DFT results

According to PBEsol, cubic MgAgSn (space group F-43m, cubic) (remark: without LO-TO splitting) has a maximum zone-center phonon frequency (no LO-TO splitting) of 197 cm^-1.
According to PET-OMat-S (machine-learned potential), Hf5C4N (space group I4/m) (remark: without LO-TO splitting) has a maximum zone-center phonon frequency (no LO-TO splitting) of 627 cm^-1.
At the EAM (force field) level, monoclinic AgCuAl (space group P21/m, monoclinic) (remark: without LO-TO splitting) shows a maximum zone-center phonon frequency (no LO-TO splitting) of 263 cm^-1.
According to EAM (force field), rhombohedral FeCo2Ni4 (space group R3m, rhombohedral) (remark: without LO-TO splitting) has a maximum zone-center phonon frequency (no LO-TO splitting) of 309 cm^-1.
At the MEAM (force field) level, tetragonal MnFe2Ni (space group I4/mmm, tetragonal) (remark: without LO-TO splitting) shows a maximum zone-center phonon frequency (no LO-TO splitting) of 250 cm^-1.
According to PET-OMat-S (machine-learned potential), tetragonal LaRh2SbAs (space group P4/nmm, tetragonal) (remark: without LO-TO splitting) has a maximum zone-center phonon frequency (no LO-TO splitting) of 252 cm^-1.
At the PBEsol level, tetragonal La4SnSe3 (space group I4/mmm, tetragonal) (remark: without LO-TO splitting) shows a maximum zone-center phonon frequency (no LO-TO splitting) of 178 cm^-1.
At the MACE-MPA-0 (machine-learned potential) level, tetragonal HfPd2Au (space group P4/mmm, tetragonal) (remark: without LO-TO splitting) shows a maximum zone-center phonon frequency (no LO-TO splitting) of 168 cm^-1.
According to PET-OMat-S+D3(BJ) (machine-learned potential), monoclinic BiSb3Se4Te2 (space group Cm, monoclinic) (remark: without LO-TO splitting) has a maximum zone-center phonon frequency (no LO-TO splitting) of 180 cm^-1.
According to PBEsol, tetragonal MnFeAl2 (space group I-4m2, tetragonal) (remark: without LO-TO splitting) has a maximum zone-center phonon frequency (no LO-TO splitting) of 389 cm^-1.
According to SevenNet-l3i5 (machine-learned potential), orthorhombic MnCoAlB2 (space group Amm2, orthorhombic) (remark: without LO-TO splitting) has a maximum zone-center phonon frequency (no LO-TO splitting) of 776 cm^-1.
At the EAM (force field) level, trigonal Zr2Pd3NiAl2 (space group P3m1, trigonal) (remark: without LO-TO splitting) shows a maximum zone-center phonon frequency (no LO-TO splitting) of 275 cm^-1.
At the PBEsol level, orthorhombic V3B3C (space group Cmcm, orthorhombic) (remark: without LO-TO splitting) shows a maximum zone-center phonon frequency (no LO-TO splitting) of 970 cm^-1.
At the PBEsol level, orthorhombic Hf2TaNbGe2 (space group Immm, orthorhombic) (remark: without LO-TO splitting) shows a maximum zone-center phonon frequency (no LO-TO splitting) of 281 cm^-1.
At the PET-MAD-S 1.6 (machine-learned potential) level, orthorhombic ScTi2N3 (space group Immm, orthorhombic) (remark: without LO-TO splitting) shows a maximum zone-center phonon frequency (no LO-TO splitting) of 586 cm^-1.
According to PBEsol, Hf2GeN (space group P63/mmc) (remark: without LO-TO splitting) has a maximum zone-center phonon frequency (no LO-TO splitting) of 546 cm^-1.